## Pd₂GdSi₂ in I4/mmm, -3% [001] uniaxial strain
DFT (PBEsol) results
electronic DOS in a window of about ±0.2 eV centered on the Fermi energy: 0.496 states/eV per atom
spin polarisation in the vicinity of the Fermi level: -12.72 %
largest atomic spin magnetic moment: 7.008 μ_B
strain energy per atom: 5.942 meV atom⁻¹
σ (uniaxial, tension positive): -3.518 GPa

## CuFe₄Hf in F-43m
DFT (r2SCAN) results
V/N: 13 A^3/atom

## GaZnAgSe₃ in Cm, +1% [010] uniaxial strain
hybrid DFT (HSE06) results
calculated direct gap Eg,dir: 1.092 eV
strain energy per atom: 0.472 meV atom⁻¹
σ (uniaxial, tension positive): 0.617 GPa

## Co₃CrV₄ in P4/mmm
DFT (PBEsol) results
electronic DOS in a window of about ±0.2 eV centered on the Fermi energy: 0.990 states/eV per atom
spin polarisation in the vicinity of the Fermi level: 51.91 %
largest atomic spin magnetic moment: 1.202 μ_B

## Ba2CuO3 in Immm, +1.2% biaxial strain in the (001) plane
SCAN results
electronic DOS in a window of about ±0.2 eV centered on the Fermi energy: 0.114 states/eV per atom
strain energy per atom: 1.806 meV atom⁻¹
⟨σ∥⟩ (tension positive): 1.812 GPa

## InAlSb2 in R3m, -1% biaxial strain in the (0001) plane
PET-OMAD-S (machine-learned potential) results
lowest zone-centre optic mode frequency (negative when imaginary): 40.73 cm⁻¹

## In3B2P5 in P4/mmm
DFT (PBEsol) results
V/N: 17 A^3/atom

## PbNiBiF in P4/nmm, +1.5% uniaxial strain along [001], other dimensions held
PBEsol+DMFT results
largest local d moment surviving at long times in the paramagnet: 0.137 μ_B
largest unscreened (instantaneous) d-shell local moment: 0.982 μ_B
ratio of the quasiparticle effective mass to the band mass: 1.435

## Ga₂Sr in P6/mmm, +1.5% [1-100] uniaxial strain
MACE-MPA-0 (machine-learned potential) results
remark: without LO-TO splitting
ω_max(Γ): 182 cm⁻¹

## ZnCu₂GeS₄ in Ama2, biaxially strained by -3% in the (001) plane, cell otherwise fixed
hybrid DFT (HSE06) results
mean nearest-neighbour (NN) spacing: 2.226 Å
shortest Ge–neighbor distance in the first coordination shell: 2.168 Å
d_max from Ge to its first coordination shell: 2.255 Å

## PbBPO₅ in P3₁21, at 6 GPa
r2SCANh results
calculated direct gap Eg,dir: 6.206 eV

## SrIn in Cmcm
DFT (LDA) results
remark: doubtful: it includes the strain energy of another functional's geometry
energy difference ΔE with respect to the R-3m phase: -107.1 meV atom⁻¹